{"formula": "trigonal ordered GaTe0.25Se0.5S0.25", "sg": "P3m1", "case": "-2.4% biaxial strain in the (0001) plane", "xc": "PBE+D3(BJ)", "remark": "without LO-TO splitting", "top zone-centre optical mode [cm⁻¹]": 325}
{"formula": "Li5TiNAs2", "sg": "P4/mmm", "xc": "MACE-MPA-0 (machine-learned potential)", "remark": "without LO-TO splitting", "top zone-centre optical mode [cm⁻¹]": 587}
{"formula": "Ge2STe", "sg": "Pm", "case": "+1.6% biaxial strain in the (001) plane, other dimensions held", "xc": "PET-OMat-S (machine-learned potential)", "remark": "without LO-TO splitting", "top zone-centre optical mode [cm⁻¹]": 262}
{"formula": "rhombohedral ordered ZnSe0.25Te0.75", "sg": "R3m", "xc": "PET-MAD-S 1.6+D3(BJ) (machine-learned potential)", "remark": "without LO-TO splitting", "top zone-centre optical mode [cm⁻¹]": 223}